Simulation summary

1. MnNi6Zn in P4/mmm: PBEsol+DMFT largest long-lived d-shell local moment in the paramagnetic state 3.377 μ_B, largest instantaneous d-shell magnetic moment 3.578 μ_B
2. Fe2HfSi2 in #57, (010)-oriented surface, d_slab = 3.5 Å: r2SCAN meta-GGA (remark: doubtful) workfunction 4.33 eV